Simulation summary

A Zn atom (bonded to 4 O; to 5 O without the defect; 3.90 Å from the defect) at an O vacancy holding two H (charge +2; as one H on metal and a hydroxyl; the missing O was bonded to 2 Ga and 1 Zn; nearest metals Ga at 1.9 Å, Ga at 1.9 Å, Zn at 2.6 Å, In at 3.6 Å and Ga at 3.8 Å) in low-density amorphous InGaZnO4 (5.24 g/cm³) was studied in HSE06 on r2SCAN geometries (remark: such values missed their lab check; a learned potential made the glass), where its quadrupole coupling C_Q of ⁶⁷Zn equals 23.8 MHz.